According to GLLB-SC, tetragonal Ag2PbSiO4 [#82] (at p = 8 GPa) has a theoretical VBM–CBM gap of 3.13 eV.

At the HSE level, orthorhombic RuC [#71] (lattice fixed to that of RuB) shows a theoretical VBM–CBM gap of 0.00 eV.